Relaxed structures from a DFT study of Y on Ga's site at the threading screw (c-type) dislocation in GaN (P63mc)

They can include metastable forms and reference structures, such as a clean host or a free molecule. Learned potentials proposed many of the starting structures, and made any amorphous part.

The defect in the dipole's cell (Ga335N336Y, charge +2), relaxed in r2SCAN:
672
Lattice="17.5781 -19.2567 2.5678 20.6375 19.2567 -2.5087 0 0 10.3674" pbc="T T T"
N 15.379 13.304 -1.403
N 16.967 10.536 -1.346
N 23.314 10.564 -1.303
N 24.894 13.333 -1.29
N 20.14 10.553 -1.247
N 18.544 13.317 -1.195
N 21.72 13.326 -1.162
N 23.29 16.095 -0.987
Ga 13.753 8.7 -0.923
Ga 26.517 8.74 -0.879
N 20.112 16.088 -0.949
Ga 15.348 11.452 -0.81
Ga 15.351 5.953 -0.663
Ga 24.921 5.99 -0.669
Ga 16.945 8.703 -0.69
Ga 23.329 8.729 -0.665
Ga 24.922 11.48 -0.729
Ga 20.137 8.717 -0.601
Ga 18.537 11.459 -0.624
Ga 21.73 11.47 -0.598
Ga 16.931 14.211 -0.58
Ga 18.545 5.964 -0.514
Ga 21.734 5.978 -0.513
Ga 20.126 14.213 -0.463
Ga 23.318 14.222 -0.507
Ga 16.959 3.216 -0.333
Ga 20.146 3.225 -0.282
Ga 23.323 3.244 -0.343
N 4.259 3.234 -0.24
Ga 18.517 16.961 -0.241
Ga 21.7 16.965 -0.221
Ga 12.214 0.478 0
Ga 15.392 0.472 -0.018
Ga 18.573 0.472 -0.003
Ga 21.744 0.483 0.007
Ga 24.892 0.516 -0.023
N 32.931 3.281 0.003
N 7.501 3.223 0.074
Ga 2.64 2.286 0.242
N 9.306 0.322 0.281
Ga 23.381 -2.267 0.375
Ga 5.83 2.281 0.368
Ga 34.508 2.286 0.404
N 28.26 -3.158 0.475
Ga 13.833 -2.281 0.47
N 9.052 5.948 0.507
N 31.237 5.972 0.504
Ga 26.568 -2.253 0.616
Y 31.288 1.917 0.609
N 29.535 3.259 0.712
N 10.62 8.701 0.692
N 29.658 8.741 0.746
Ga 24.977 -5.022 0.776
N 8.956 -3.147 0.776
N 10.732 3.214 0.82
N 7.43 -5.92 0.922
Ga 12.249 -5.03 0.9
Ga 10.652 -2.27 0.907
Ga 9.05 2.395 0.881
Ga 7.394 5.034 0.881
Ga 32.896 5.035 0.869
N 12.222 5.944 0.971
N 28.058 5.992 0.956
N 13.794 8.696 1.032
Ga 10.652 -7.768 1.143
Ga 26.566 -7.788 1.075
N 31.38 -3.155 1.13
Ga 8.984 7.781 1.149
N 26.482 8.744 1.075
N 15.391 11.441 1.143
Ga 28.154 -5.006 1.177
N 24.897 11.503 1.225
N 5.813 -3.162 1.321
N 15.375 5.922 1.293
N 24.903 5.959 1.284
N 16.966 8.688 1.264
N 23.314 8.724 1.288
N 18.555 11.463 1.328
Ga 29.74 -7.793 1.437
Ga 9.065 -4.99 1.362
N 13.802 3.144 1.432
N 26.485 3.176 1.357
Ga 10.583 5.036 1.394
Ga 29.706 5.049 1.359
N 18.555 5.933 1.441
N 21.732 5.947 1.441
N 20.14 8.706 1.352
N 21.726 11.482 1.354
N 16.977 14.223 1.37
N 23.307 14.256 1.446
Ga 7.477 -7.767 1.502
N 34.51 -3.154 1.513
Ga 29.764 -2.184 1.539
Ga 12.165 7.79 1.532
N 20.138 14.238 1.49
N 16.973 3.167 1.624
N 23.332 3.182 1.612
Ga 28.111 7.826 1.562
Ga 13.758 10.534 1.637
Ga 31.329 -5.036 1.67
N 7.173 -0.377 1.69
N 28.318 0.389 1.674
N 20.154 3.179 1.673
Ga 26.52 10.576 1.721
N 18.548 16.998 1.71
N 21.711 17.004 1.732
Ga 5.873 -5.033 1.788
N 4.165 -0.392 1.815
Ga 26.528 5.069 1.829
Ga 15.351 7.784 1.833
Ga 15.37 13.252 1.828
Ga 7.397 -2.273 1.895
N 1.018 -0.408 1.859
N 36.054 -0.403 1.925
N 32.814 -0.289 1.867
N 15.408 0.401 1.939
N 24.986 0.41 1.938
Ga 28.133 2.345 1.88
Ga 13.758 5.036 1.865
Ga 24.929 7.817 1.853
Ga 16.953 10.526 1.884
Ga 23.333 10.562 1.927
Ga 24.925 13.321 1.939
N 29.64 -0.209 1.984
N 12.244 0.32 1.963
N 18.587 0.42 1.953
N 21.777 0.425 1.963
Ga 18.547 7.791 1.991
Ga 21.739 7.805 1.999
Ga 20.142 10.545 1.983
Ga 18.546 13.282 2.032
Ga 32.898 -2.262 2.141
Ga 12.227 2.254 2.05
Ga 16.954 5.044 2.092
Ga 23.337 5.062 2.085
Ga 21.732 13.301 2.067
Ga 4.243 -2.283 2.196
N 2.623 2.349 2.198
Ga 20.147 5.052 2.158
Ga 23.317 16.056 2.24
N 15.438 -16.028 2.318
N 18.625 -16.024 2.259
N 17.012 -2.332 2.27
N 20.207 -2.325 2.253
N 23.411 -2.325 2.333
Ga 8.78 0.36 2.312
Ga 15.385 2.295 2.311
Ga 24.933 2.316 2.283
N 5.813 2.371 2.317
Ga 20.128 16.04 2.28
N 13.829 -2.347 2.423
Ga 18.566 2.301 2.39
Ga 21.749 2.309 2.391
N 34.427 2.361 2.374
N 17.009 -13.285 2.51
N 20.218 -13.286 2.515
N 18.612 -5.067 2.478
N 21.81 -5.064 2.526
N 18.612 -10.546 2.607
N 17.012 -7.805 2.627
N 20.213 -7.806 2.612
N 15.414 -5.072 2.577
N 26.643 -2.347 2.59
Ga 2.596 0.461 2.598
Ga 5.704 0.47 2.603
N 13.808 -13.263 2.67
N 23.429 -13.295 2.697
N 15.41 -10.538 2.688
N 21.817 -10.549 2.683
N 23.413 -7.804 2.75
N 25.007 -5.055 2.73
Ga 13.855 -0.451 2.745
Ga 17.006 -0.45 2.692
Ga 20.181 -0.445 2.694
Ga 23.366 -0.437 2.72
Ga 26.558 -0.443 2.75
Ga 34.481 0.462 2.692
Ga 37.652 0.456 2.674
Ga 17.039 -16.977 2.815
N 13.81 -7.803 2.795
N 7.433 5.038 2.834
N 32.848 5.097 2.834
N 25.016 -10.556 2.915
N 12.202 -10.527 2.919
N 12.223 -5.07 2.854
N 10.666 -2.358 2.876
N 8.981 2.228 2.851
N 31.171 2.446 2.862
N 26.6 -7.806 3.029
Ga 18.613 -3.2 2.97
Ga 21.797 -3.193 3.006
Ga 31.416 0.581 2.956
Ga 4.202 3.211 2.986
Ga 15.426 -14.217 3.136
Ga 18.612 -14.219 3.067
N 10.609 -7.76 3.1
N 28.197 -5.075 3.132
Ga 15.442 -3.205 3.058
Ga 10.808 -0.495 3.081
N 9.031 7.761 3.107
Ga 21.795 -14.222 3.154
Ga 17.019 -11.464 3.241
Ga 20.203 -11.465 3.242
Ga 17.026 -5.956 3.198
Ga 20.205 -5.952 3.176
Ga 24.988 -3.177 3.18
Ga 15.432 -8.708 3.342
Ga 18.613 -8.71 3.254
Ga 21.795 -8.709 3.319
Ga 23.385 -5.947 3.303
N 9.011 -4.973 3.324
Ga 12.296 -3.223 3.345
Ga 7.376 3.165 3.292
Ga 32.857 3.239 3.29
N 29.626 5.044 3.32
Ga 13.836 -11.451 3.397
Ga 23.383 -11.469 3.403
N 29.786 -7.802 3.393
Ga 13.85 -5.962 3.378
N 10.63 4.971 3.357
Ga 24.971 -8.716 3.533
N 7.434 -7.745 3.459
N 29.91 -2.483 3.467
N 12.206 7.753 3.49
N 28.066 7.808 3.517
Ga 12.24 -8.695 3.574
Ga 26.55 -5.963 3.594
N 31.414 -5.083 3.619
N 13.792 10.526 3.593
Ga 10.654 -11.456 3.694
Ga 10.653 -5.927 3.726
N 5.844 -4.973 3.746
Ga 28.176 -3.255 3.687
Ga 8.98 5.926 3.733
Ga 31.286 5.965 3.722
N 26.486 10.571 3.676
N 27.974 2.268 3.829
N 13.8 4.99 3.823
N 26.463 5.046 3.783
N 15.38 7.764 3.788
N 24.897 7.805 3.807
N 16.968 10.533 3.837
N 15.38 13.296 3.78
Ga 9.064 -8.686 3.907
Ga 28.149 -8.717 3.862
N 7.425 -2.156 3.855
N 18.556 7.778 3.944
Ga 10.572 8.696 3.92
N 20.143 10.549 3.936
N 23.314 10.563 3.88
N 24.894 13.332 3.894
Ga 29.749 -5.976 4.021
Ga 9.065 -3.158 3.989
N 12.253 2.189 3.998
Ga 10.605 3.167 4.043
Ga 29.664 3.221 3.953
N 16.97 5.012 4.046
N 23.308 5.039 4.038
N 21.728 7.794 3.952
Ga 29.702 8.73 3.974
N 18.552 13.305 3.985
N 21.722 13.323 4.021
Ga 7.476 -5.925 4.149
N 32.99 -2.261 4.082
Ga 29.691 -0.723 4.119
N 20.142 5.026 4.111
N 4.252 -2.231 4.151
N 24.874 2.281 4.233
Ga 12.163 5.94 4.2
Ga 28.103 5.986 4.175
N 20.116 16.081 4.235
N 23.291 16.094 4.196
N 15.387 2.249 4.265
N 18.56 2.265 4.344
N 21.728 2.274 4.344
Ga 13.754 8.697 4.261
Ga 26.518 8.736 4.304
Ga 31.393 -3.306 4.376
Ga 15.348 11.445 4.374
Ga 5.888 -3.176 4.548
N 5.838 0.536 4.533
Ga 15.352 5.953 4.521
Ga 24.919 5.992 4.513
Ga 16.945 8.701 4.494
Ga 23.329 8.729 4.518
Ga 24.923 11.478 4.454
N 16.971 -0.488 4.646
N 20.154 -0.482 4.648
N 2.641 0.501 4.55
N 34.491 0.487 4.648
N 37.671 0.493 4.628
Ga 26.497 3.263 4.578
Ga 20.138 8.715 4.582
Ga 18.54 11.452 4.558
Ga 21.731 11.468 4.585
Ga 16.942 14.191 4.599
Ga 34.531 -3.24 4.728
N 13.761 -0.497 4.7
N 23.308 -0.481 4.672
N 26.387 -0.48 4.703
Ga 13.761 3.21 4.66
Ga 18.545 5.964 4.67
Ga 21.733 5.979 4.671
Ga 20.128 14.208 4.721
Ga 23.319 14.221 4.676
N 17.005 -16.915 4.772
N 31.279 0.331 4.83
Ga 23.32 3.246 4.839
N 18.595 -3.225 4.925
Ga 7.474 -0.404 4.933
Ga 27.985 0.527 4.892
N 4.249 3.239 4.943
Ga 16.959 3.216 4.852
Ga 20.143 3.226 4.902
Ga 18.519 16.949 4.939
N 18.607 -14.175 5.021
N 15.386 -3.225 5.013
N 21.799 -3.224 4.962
N 10.425 -0.349 5.038
Ga 21.702 16.962 4.961
N 15.406 -14.175 5.092
N 21.806 -14.172 5.107
N 20.209 -5.965 5.13
N 25.006 -3.224 5.138
Ga 1.053 -0.462 5.088
Ga 4.245 -0.452 5.053
Ga 32.934 -0.539 5.118
N 17.007 -11.439 5.195
N 20.21 -11.44 5.194
N 18.609 -8.702 5.207
N 17.002 -5.962 5.152
Ga 36.089 -0.474 5.15
Ga 12.196 0.485 5.207
Ga 15.384 0.472 5.17
Ga 18.565 0.472 5.181
Ga 21.73 0.483 5.19
Ga 24.863 0.517 5.168
N 15.404 -8.697 5.295
N 21.814 -8.709 5.273
N 13.792 -5.954 5.334
N 23.414 -5.968 5.26
N 12.155 -3.195 5.307
N 7.491 3.226 5.256
N 32.827 3.227 5.262
N 23.414 -11.46 5.357
N 13.806 -11.431 5.351
N 9.238 0.42 5.404
Ga 2.631 2.288 5.425
Ga 15.417 -16.05 5.548
Ga 18.603 -16.048 5.488
N 12.198 -8.693 5.53
N 25.012 -8.726 5.489
Ga 17.005 -2.282 5.499
Ga 20.19 -2.279 5.481
N 26.609 -5.97 5.553
N 28.224 -3.197 5.646
Ga 23.371 -2.267 5.557
Ga 5.819 2.288 5.556
Ga 34.477 2.265 5.594
Ga 17.016 -13.297 5.739
Ga 20.196 -13.296 5.744
N 10.606 -11.45 5.651
N 10.587 -5.928 5.684
Ga 18.609 -5.034 5.708
Ga 13.821 -2.28 5.654
N 9.052 5.944 5.691
N 31.23 5.976 5.68
Ga 18.609 -10.542 5.837
N 28.196 -8.732 5.819
Ga 20.203 -7.789 5.842
Ga 15.425 -5.034 5.808
Ga 21.792 -5.032 5.755
Ga 26.544 -2.253 5.784
Ga 13.839 -13.285 5.893
Ga 23.38 -13.31 5.922
Ga 15.428 -10.538 5.918
Ga 21.794 -10.547 5.912
N 9.019 -8.691 5.863
Ga 17.02 -7.787 5.858
N 29.601 3.21 5.915
N 10.618 8.696 5.875
N 29.656 8.736 5.931
Ga 13.834 -7.785 6.024
Ga 23.386 -7.792 5.979
N 29.788 -5.961 5.978
Ga 24.97 -5.028 5.959
N 8.941 -3.142 5.963
Ga 31.282 2.298 5.951
N 10.735 3.212 6.016
Ga 24.976 -10.56 6.143
Ga 12.24 -10.535 6.146
N 7.427 -5.92 6.105
Ga 12.241 -5.023 6.084
Ga 10.631 -2.263 6.12
Ga 9.041 2.396 6.074
Ga 7.39 5.035 6.064
Ga 32.882 5.051 6.06
N 28.062 5.971 6.13
N 12.223 5.942 6.155
N 13.794 8.691 6.216
Ga 10.65 -7.767 6.327
Ga 26.56 -7.797 6.257
N 31.372 -3.172 6.31
Ga 8.983 7.778 6.334
N 26.484 8.736 6.258
N 15.392 11.43 6.327
Ga 28.135 -5.034 6.355
N 16.967 8.682 6.448
N 24.898 11.498 6.409
Ga 9.06 -4.99 6.547
N 5.812 -3.162 6.506
N 26.501 3.174 6.538
Ga 29.711 5.052 6.524
N 15.374 5.918 6.477
N 24.906 5.955 6.47
N 20.142 8.702 6.536
N 23.315 8.721 6.472
N 18.559 11.452 6.511
N 21.727 11.479 6.538
Ga 29.738 -7.801 6.62
N 13.799 3.136 6.621
Ga 10.584 5.035 6.584
N 18.554 5.931 6.625
N 21.733 5.946 6.625
N 16.988 14.192 6.552
N 23.309 14.253 6.63
Ga 7.476 -7.768 6.686
N 34.528 -3.189 6.683
Ga 29.687 -2.278 6.68
Ga 12.165 7.787 6.717
Ga 28.113 7.814 6.74
N 20.14 14.234 6.674
N 16.973 3.165 6.808
N 23.333 3.184 6.796
Ga 13.757 10.529 6.822
Ga 31.324 -5.052 6.851
N 7.163 -0.375 6.868
N 28.194 0.367 6.875
N 20.154 3.179 6.857
Ga 26.521 10.57 6.904
N 18.546 16.986 6.894
N 21.713 17.001 6.916
Ga 5.872 -5.033 6.971
N 1.024 -0.411 7.043
N 4.166 -0.391 7.003
Ga 28.138 2.309 7.032
Ga 13.756 5.031 7.05
Ga 26.531 5.063 7.011
Ga 15.35 7.781 7.017
Ga 24.93 7.814 7.036
Ga 15.373 13.24 7.011
Ga 7.391 -2.26 7.083
N 32.917 -0.419 7.063
N 36.071 -0.416 7.11
N 15.406 0.396 7.125
N 18.584 0.419 7.137
N 21.767 0.426 7.147
N 24.955 0.418 7.131
Ga 16.954 10.52 7.068
Ga 23.334 10.559 7.111
Ga 24.925 13.316 7.122
N 29.43 -0.319 7.244
N 12.233 0.291 7.154
Ga 12.23 2.228 7.242
Ga 18.548 7.788 7.175
Ga 21.74 7.803 7.183
Ga 20.145 10.54 7.168
Ga 18.554 13.268 7.218
Ga 32.916 -2.339 7.323
Ga 16.954 5.042 7.276
Ga 20.147 5.051 7.342
Ga 23.337 5.062 7.268
Ga 21.735 13.299 7.251
N 18.614 -16.021 7.443
Ga 4.243 -2.282 7.379
N 20.204 -2.325 7.437
N 2.624 2.349 7.38
Ga 23.319 16.054 7.424
N 15.402 -16.025 7.504
N 17.013 -2.334 7.453
N 23.403 -2.324 7.516
Ga 8.8 0.347 7.502
Ga 15.386 2.29 7.496
Ga 24.936 2.32 7.463
N 5.807 2.372 7.505
Ga 20.131 16.037 7.462
N 13.832 -2.36 7.605
Ga 18.565 2.3 7.574
Ga 21.75 2.309 7.574
N 34.465 2.332 7.55
N 17.004 -13.287 7.694
N 20.214 -13.285 7.699
N 18.611 -5.069 7.661
N 21.808 -5.065 7.71
N 18.61 -10.547 7.79
N 17.011 -7.809 7.811
N 20.212 -7.807 7.796
N 15.417 -5.077 7.761
N 26.626 -2.345 7.765
Ga 31.351 0.444 7.798
Ga 2.599 0.461 7.782
Ga 5.714 0.47 7.787
N 13.798 -13.279 7.85
N 23.426 -13.295 7.878
N 15.407 -10.546 7.872
N 21.816 -10.549 7.867
N 23.411 -7.806 7.934
N 25.001 -5.057 7.915
Ga 13.845 -0.462 7.925
Ga 17.004 -0.453 7.875
Ga 20.177 -0.446 7.879
Ga 23.353 -0.435 7.904
Ga 26.534 -0.435 7.899
Ga 34.495 0.435 7.887
Ga 37.659 0.451 7.856
Ga 17.021 -16.972 7.994
N 13.813 -7.812 7.977
N 12.231 -5.089 8.035
N 8.964 2.263 8.038
N 31.256 2.354 7.981
N 7.424 5.055 8.019
N 32.846 5.095 8.005
N 25.014 -10.56 8.098
N 12.201 -10.532 8.102
N 10.681 -2.422 8.076
N 26.593 -7.818 8.212
Ga 15.444 -3.209 8.241
Ga 18.613 -3.201 8.154
Ga 21.793 -3.194 8.189
Ga 4.201 3.213 8.17
Ga 15.422 -14.22 8.323
Ga 18.608 -14.219 8.251
Ga 21.791 -14.219 8.338
N 10.61 -7.768 8.284
N 28.177 -5.106 8.313
Ga 10.715 -0.54 8.276
N 9.032 7.765 8.291
Ga 17.018 -11.467 8.425
Ga 20.201 -11.465 8.425
Ga 18.613 -8.711 8.438
Ga 17.027 -5.959 8.382
Ga 20.204 -5.953 8.36
Ga 24.98 -3.177 8.36
Ga 32.926 3.224 8.438
Ga 15.433 -8.715 8.526
Ga 21.793 -8.71 8.503
Ga 23.381 -5.949 8.487
N 9.009 -4.993 8.506
Ga 12.308 -3.244 8.537
Ga 7.374 3.18 8.467
N 10.628 4.975 8.543
N 29.629 5.069 8.482
Ga 13.833 -11.458 8.58
Ga 23.381 -11.471 8.587
N 7.432 -7.752 8.643
N 29.782 -7.813 8.576
Ga 13.855 -5.973 8.561
N 29.87 -2.597 8.605
Ga 24.966 -8.722 8.718
N 12.206 7.754 8.675
N 28.066 7.811 8.696
Ga 12.241 -8.699 8.757
Ga 26.535 -5.979 8.783
N 31.412 -5.114 8.8
N 13.792 10.529 8.777
Ga 10.653 -11.454 8.88
Ga 10.657 -5.935 8.908
N 5.844 -4.981 8.929
Ga 28.13 -3.295 8.875
Ga 8.978 5.929 8.915
Ga 31.3 5.964 8.916
N 26.486 10.572 8.859
Ga 28.146 -8.723 9.046
N 7.429 -2.18 9.041
N 27.976 2.248 8.993
N 13.798 4.989 9.006
N 26.474 5.039 8.969
N 15.379 7.764 8.972
N 24.899 7.803 8.991
Ga 9.063 -8.689 9.091
Ga 29.588 3.295 9.131
N 18.556 7.779 9.128
N 21.728 7.794 9.136
Ga 10.573 8.699 9.103
Ga 29.742 -5.989 9.204
Ga 9.076 -3.178 9.162
Ga 29.667 -0.848 9.209
N 12.241 2.181 9.187
Ga 10.568 3.15 9.188
N 16.97 5.012 9.23
N 23.311 5.037 9.222
Ga 29.704 8.73 9.158
Ga 7.475 -5.933 9.333
N 33.007 -2.372 9.26
N 4.254 -2.234 9.334
N 20.144 5.026 9.295
N 15.386 2.249 9.449
N 24.882 2.28 9.416
Ga 12.16 5.938 9.382
Ga 28.099 6.003 9.373
N 18.562 2.265 9.528
N 21.733 2.273 9.527
Ga 31.375 -3.343 9.562
Ga 5.887 -3.185 9.729
N 31.256 0.027 9.66
N 2.647 0.498 9.735
N 5.867 0.522 9.724
N 16.98 -0.488 9.83
N 20.165 -0.482 9.833
N 34.455 0.459 9.845
N 37.665 0.487 9.812
Ga 13.755 3.208 9.839
Ga 26.493 3.263 9.772
Ga 34.55 -3.282 9.922
N 13.778 -0.504 9.883
N 23.332 -0.48 9.858
N 26.456 -0.467 9.873
N 17.016 -16.919 9.95
N 18.601 -3.224 10.109
N 21.808 -3.222 10.146
Ga 7.509 -0.438 10.097
Ga 27.999 0.585 10.093
N 18.606 -14.175 10.205
N 15.394 -3.228 10.197
Ga 32.912 -0.647 10.212
Ga 4.254 -0.456 10.232
N 15.405 -14.18 10.278
N 21.804 -14.17 10.291
N 17.006 -5.963 10.336
N 20.212 -5.963 10.314
N 25.024 -3.213 10.323
Ga 1.053 -0.465 10.271
Ga 36.079 -0.483 10.334
N 10.498 -0.427 10.265
N 17.007 -11.44 10.378
N 20.21 -11.439 10.378
N 18.61 -8.702 10.391
N 23.42 -5.963 10.444
N 23.412 -11.452 10.541
N 13.807 -11.435 10.534
N 15.406 -8.7 10.479
N 21.815 -8.705 10.457
N 13.798 -5.961 10.518
N 12.179 -3.213 10.499
Ga 15.437 -16.057 10.729
Ga 18.609 -16.049 10.671
N 12.2 -8.695 10.713
N 25.015 -8.719 10.674
N 26.62 -5.957 10.742
Ga 17.011 -2.282 10.682
Ga 20.195 -2.278 10.665
N 10.609 -11.453 10.837
Ga 17.015 -13.298 10.923
Ga 20.195 -13.294 10.928
N 10.592 -5.931 10.867
Ga 18.612 -5.033 10.892
Ga 21.796 -5.03 10.94
Ga 18.609 -10.542 11.021
N 9.02 -8.691 11.047
N 28.198 -8.728 11.004
Ga 17.021 -7.787 11.042
Ga 20.204 -7.787 11.027
Ga 15.429 -5.036 10.991
Ga 13.838 -13.289 11.084
Ga 23.376 -13.302 11.107
Ga 15.428 -10.54 11.102
Ga 21.793 -10.543 11.097
Ga 13.836 -7.788 11.208
Ga 23.388 -7.788 11.163
N 29.794 -5.952 11.161
Ga 24.977 -10.555 11.327
Ga 12.243 -10.536 11.33
